Calculated properties

We ran PET-OMAD-S (machine-learned potential) on In2Ga3As2Sb3 [R3m] (biaxial ε∥ = +1%, (10-10) plane) and found that its lowest q = 0 optical phonon frequency ν_opt (minus sign if imaginary) is 28.36 cm⁻¹.
When Cd5SeTe4 [R3m] (in the Hg5SeTe4 lattice) is calculated with DFT (r2SCAN), the lowest q = 0 optical phonon frequency ν_opt (minus sign if imaginary) is 21.61 cm⁻¹.
We ran DFT-PBEsol on BeMgSe2 [I-42d] and found that its lowest q = 0 optical phonon frequency ν_opt (minus sign if imaginary) is 90.14 cm⁻¹, its one-third of the trace of the high-frequency dielectric tensor is 5.545, its isotropic average of the lattice thermal conductivity tensor at room temperature is 15.03 W/mK, its κL (⊥ c, 300 K) is 15.55 W/mK, its lattice contribution to the c-axis thermal conductivity at room temperature is 13.98 W/mK and its average κL at room temperature (isotopically pure) is 16.35 W/mK.
We ran DFT (r2SCAN) on MnO (manganous oxide) [P42/mmc] (remark: not the ground state) and found that its lowest q = 0 optical phonon frequency ν_opt (minus sign if imaginary) is 206.2 cm⁻¹.
When La6MoO12 [R-3] (+1.5% biaxial strain in the (10-10) plane, other dimensions held) is calculated with DFT (r2SCAN), the lowest q = 0 optical phonon frequency ν_opt (minus sign if imaginary) is 77.69 cm⁻¹, the one-third of the trace of the high-frequency dielectric tensor is 4.532 and the orientationally averaged refractive index in the long-wavelength limit is 2.129.
We ran DFT (r2SCAN) on Co8Al3C [P422] and found that its lowest q = 0 optical phonon frequency ν_opt (minus sign if imaginary) is -53.34 cm⁻¹.
We ran PET-OMAD-S (machine-learned potential) on CuMgPtSb [F-43m] and found that its lowest q = 0 optical phonon frequency ν_opt (minus sign if imaginary) is 52.88 cm⁻¹.
We ran DFT-PBEsol on SrSnF6 [P312] (under +1.8% shear between [11-20] and [1-100]) and found that its lowest q = 0 optical phonon frequency ν_opt (minus sign if imaginary) is 59.14 cm⁻¹, its one-third of the trace of the high-frequency dielectric tensor is 2.063 and its orientationally averaged refractive index in the long-wavelength limit is 1.436.